Simulation summary

- YCuO2 (space group R-3m), temperature: 300: Boltzmann equation in PET-MAD, on a structure that the potential relaxed and DFT didn't MLIP-BTE fraction of phonon thermal conductivity arising from intermode tunneling at 300 K 0.51 %, four-phonon scattering fraction for heat-carrying phonons at 300 K (BTE, MLIP) 15.2 %, phonon MFP at 50% of cumulative κ_L at 300 K from the Boltzmann transport equation with an MLIP 166.3 nm, κ_lat (a axis, 300 K, MLIP-BTE) 19.69 W/m-K, κ_ph,b (300 K, MLIP + BTE) 19.69 W/m-K, phonon thermal conductivity along the c axis at 300 K from the BTE with an ML potential 25.82 W/m-K
- MgRh2Se4(110) surface (space group Fd-3m, No. 227): r2SCAN+rVV10 (remark: may be polar) surface energy γ 1.10 J/m²
- PbTiO3 (space group R3m): DD-r2SCANH with spin-orbit coupling calculated bandgap energy 3.69 eV
- CuZnAuSiTe4 (space group I-4): r2SCAN calculated bandgap energy 0.54 eV
- Ba10Mg2Al2RuTa2W3O30 (space group Immm, No. 71): r2SCAN+U density 7.55 g/cm^3
- PrReOsSi2 (space group I-4m2, No. 119): r2SCAN (remark: 4f moments left out; the magnetic order is undecided) max. atomic moment 0.14 μB, saturation magnetisation μ_0M_s 0.04 T, magnitude of the spin polarization at the Fermi level 6 %, lowest energy among non-FM spin configurations, referenced to FM 2 meV per magnetic atom
- KIn3Se3 (space group Pnnm, No. 58): r2SCAN+rVV10 density 5.26 g/cm^3, formation energy ΔE_cp relative to the most competing phases 2 meV per atom, atomisation energy per atom 3.24 eV atom⁻¹
- Li2Ta2TeSe3 (space group P3m1, No. 156): r2SCAN volume per atom 19.1 Å³/atom
- NaSbTe2 (space group Fd-3m): r2SCAN+rVV10 bulk modulus 35 GPa
- Re2B3(01-12) surface (space group R-3m, No. 166): r2SCAN+rVV10 work function 5.46 eV
- Nb2CH (space group P3m1): r2SCAN, harmonic frequency of the lowest-lying optic mode at the Brillouin-zone centre (r²SCAN, imaginary taken as negative) 181 cm^-1, frequency of the top phonon branch at Γ at the r2SCAN level, ignoring LO-TO splitting 1533 cm^-1, DFT (r2SCAN) frequency of the lowest-lying period-doubling lattice mode (imaginary taken as negative) 71 cm^-1, r²SCAN minimum phonon frequency (negative if imaginary, otherwise set to 0) 0 cm^-1, maximum phonon frequency (r2SCAN) 1542 cm^-1, r²SCAN mean phonon frequency 564 cm^-1
- Ta3C2H(01-15) surface (space group R3m, No. 160): r2SCAN surface energy γ 1.67 J/m²
- NiCo2(AsO4)2 (space group P21/c, No. 14): r2SCAN+U (remark: the magnetic order is undecided) magnetic moment per atom 0.15 μB/atom
- rhombohedral BiFeO3 (space group R3c), (11-20) surface: r2SCAN+U surface energy γ 1.14 J/m²
- Ni2Pt (space group Immm): r2SCAN magnetic moment per atom 0.67 μB/atom
- Fe2CoNi3Pt3(131) surface (space group C2, No. 5): r2SCAN surface energy γ 1.92 J/m²
- Al28Si6P21 (space group P-4m2), wavelength: 555, thickness: 200: r2SCAN, from the optical spectrum plasma frequency of the conduction electrons 2.30 eV
- YRe2AlC (space group Cmcm, No. 63): r2SCAN density 10.32 g/cm^3, formation energy ΔE_cp relative to the most competing phases 79 meV per atom, atomisation energy per atom 6.44 eV atom⁻¹, DOS at the Fermi level 0.45 per eV per atom
- Be10O7N2 (space group P3m1, No. 156), temperature: 300, grain: 20: Boltzmann equation in r2SCAN κ_l,avg (300 K, phonon BTE, r2SCAN) 137.51 W/m-K, 300 K lattice thermal conductivity (LTC) in the lowest-κ direction from r2SCAN Boltzmann transport calculations 71.44 W/m-K, lattice thermal conductivity anisotropy ratio κ_max/κ_min at 300 K (BTE, r2SCAN) 2.39, r2SCAN BTE mode-averaged phonon linewidth normalized by frequency at 300 K 0.27 %, off-diagonal fraction κ_OD/κ_L at 300 K (BTE, r2SCAN) 0.74 %, isotropically averaged lattice contribution to the thermal conductivity for a crystallite size of 20 nm at 300 K (DFT, r2SCAN) 34.3 W/m-K
- Cu2NiO4 (space group C2/c, No. 15): r2SCAN+U magnetic moment per atom 0.00 μB/atom
- RaInO3 (space group Pm-3m, No. 221): r2SCAN density 8.25 g/cm^3, formation energy ΔE_cp relative to the most competing phases 119 meV per atom, atomisation energy per atom 4.43 eV atom⁻¹, DOS at the Fermi level 0.71 per eV per atom
- SrIn2Se2S2 (space group F222, No. 22): r2SCAN+rVV10 density 4.68 g/cm^3, formation energy ΔE_cp relative to the most competing phases 60 meV per atom, atomisation energy per atom 3.88 eV atom⁻¹
- NaLu6Bi2MgTe6 (space group P3m1, No. 156): r2SCAN bulk modulus 49 GPa
- Ta4W3Sn (space group Im-3m, No. 229): r2SCAN+rVV10 bulk modulus 244 GPa